Simulation summary

orthorhombic CaO$_3$ (space group Aea2), +1% equibiaxial strain in (001) by PBEsol -> min. optical phonon freq. at Γ (imag. as negative) 86.38 1/cm, mean high-frequency relative permittivity 3.265, long-wavelength index of refraction (isotropic average) 1.807
triclinic CuAg$_3$Si$_2$Se$_6$ (space group P1), under 1 GPa by HSE06 -> min. optical phonon freq. at Γ (imag. as negative) 28.32 1/cm